First-principles data

1. hexagonal La₃VAs₅ (P6₃/mcm): DFT-r2SCAN calculated band gap 0.00 eV